| crystal | symmetry | system | theory | ΔE_ads of undissociated NH3 at the r²SCAN level [eV] |
|---|---|---|---|---|
| Sc2CSe(100) slab | Fd-3m | - | r2SCAN | -0.95 |
| Nd3TaN4(20-1) slab | C2/c | - | r2SCAN | -0.69 |
| Lu4GaTe3(10-1) slab | P2/c | - | r2SCAN | -1.19 |
| Sc2SnO(210) slab | Pnma | - | r2SCAN | -1.15 |
| FeAl3Si2 | Pbcn | (110) surface | r2SCAN | -1.11 |
| Mo24Se31 | R3 | (10-14) surface | r2SCAN | -1.39 |
| ScCu14Al | Amm2 | (100) surface | r2SCAN | -1.28 |
| CaZnSi(0001) slab | P6_3/mmc | - | r2SCAN | -0.86 |
| La5NSe4 | P-1 | (-121) surface | r2SCAN | -0.78 |
| Th4N5H(001) slab | P2/m | - | r2SCAN | -0.68 |
| WCo3Ge4 | R3 | (10-11) surface | r2SCAN | -0.87 |
| LaCoSi2 | Cmcm | (110) surface | r2SCAN | -0.82 |
| Ga8Al7Ge2SiAs14 | Fmm2 | (111) surface | r2SCAN | -1.65 |
| Ce3Co11B4(0001) slab | P6/mmm | - | r2SCAN | -0.78 |
| GaAl3As4(110) slab | P-43m | - | r2SCAN | -1.77 |
| Zr4N5H(130) slab | I4 | - | r2SCAN | -0.93 |